We ran r²SCAN on orthorhombic ZrNb$_{7}$In$_{20}$ [#38] and found that its bulk modulus is 97 GPa.
We ran r²SCAN on monoclinic germanium monoarsenide [#12] and found that its bulk modulus is 20 GPa.